DFT results

[r2SCAN] VN [P-6m2], Mn diffusing by the vacancy mechanism, on V's site, paired with a vacancy of V (remark: not checked against measurements): solute–vacancy binding energy (positive = attractive) = 0.24 eV